Calculated properties

crystal  case  method  remark  result
Sn single atom on free-standing graphene with a V_C defect whose 3 nearest-neighbour atoms are substituted by N  -  RPBE on r2SCAN+rVV10 geometries  not checked against measurements  penetration barrier through the sheet from the landing site 5.37 eV
interstitial H in amorphous InGaZnO4 of low density (5.24 g/cm³)  -  HSE06 (relaxed in HSE06)  a learned potential made the glass; not checked against measurements; in r2SCAN it would probably ionise first at some sites  site-to-site standard deviation of the lowest H hopping barrier, metal-to-metal hops, q = -1 0.28 eV
gaseous W(CO)2(NH3)  name: amminedicarbonyltungsten  ωB97X-D3(BJ)  -  length of the shortest bond between central W and ligand C 1.905 angstrom; longest W–C distance from the central atom to a ligand 1.949 angstrom; d(W–N) 2.292 angstrom; C–W–C angle 72 degrees; smallest ∠(C–W–N) 125 degrees; largest carbon–tungsten–nitrogen bond angle 163 degrees
gas-phase dissociation Pt(PMe3) → Pt + PMe3  -  CCSD(T)//ωB97X-D3(BJ)  not checked against measurements; includes a large, rough spin-orbit shift; a ground state's spin is unsure  BDE(0 K) 3.34 eV